Within r2SCAN, Au6Cd (space group #148) (in the unit cell of Au6Ga) is found to have an electronic density of states near the Fermi level (within about 0.2 eV) of 0.276 states/eV per atom. Pd2Cd (space group C2/m) was studied in HSE06, where its computed energy band gap equals 0.00 eV. Hf3SiC (space group Cmcm) (-1.6% biaxial strain in the (001) plane) was studied in PBEsol, where its electronic density of states near the Fermi level (within about 0.2 eV) equals 0.536 states/eV per atom, its E_strained − E_unstrained equals 9.341 meV per atom and its average in-plane normal stress (+ tensile, − compressive) equals -5.574 GPa. Within PBEsol, CoRh8 (space group #139) (at 2 GPa) (remark: doubtful) is found to have a maximum atom-resolved spin moment of 1.474 Bohr magnetons. Within PBEsol, ordered Al0.5In0.5 (space group #51) is found to have an electronic density of states near the Fermi level (within about 0.4 eV) of 0.460 states/eV per atom. Within r2SCAN, Ba2LuO6Ru (space group #123) is found to have a density ρ of 7.428 g/cm^3, a mean nearest-neighbour distance of 2.202 Å, a unit cell dimension a of 4.180 Å, a c of 8.275 Å and a mean bond length between the Ba site and its 12 nearest neighbours of 2.947 Å. W (space group Im-3m) (-2.25% uniaxial strain along [111], other dimensions held) was studied in SCAN+rVV10, where its electronic density of states near the Fermi level (within about 0.2 eV) equals 0.420 states/eV per atom, its average band velocity magnitude at EF equals 8.888 10⁵ m/s and its stress along the uniaxial loading direction (positive for tension) equals -13.47 GPa. Within r2SCAN, Br5ClRb2Ti (space group #107) (in the unit cell of Rb2ZrClBr5) is found to have an absorption edge at α = 10 μm⁻¹ of 2.228 eV, a spectral reflectance at 589 nm of 19.70 %, an index of refraction n for 589 nm light of 2.579, a k at 589 nm of 0.194, an index of refraction n for 193 nm light of 1.473 and a k at 193 nm of 0.371. Cl6InY (space group #12) was studied in r2SCAN+D3(BJ), where its formation energy per atom equals -2.04 eV per atom. Within r2SCAN, GaNi2V (space group #123) is found to have a θD from the mean sound velocity of 433.6 K. Within MACE-MPA-0 (machine-learned potential), ZnGa2SnO6 (space group R3) is found to have a lowest zone-center optical phonon frequency (negative if imaginary) of 122.3 1/cm. Within PBEsol, Rb2TeSeS4 (space group P1) (-2.4% uniaxial strain along [001]) (remark: doubtful) is found to have a mh* (harmonic average over directions) of 1.200 m_e.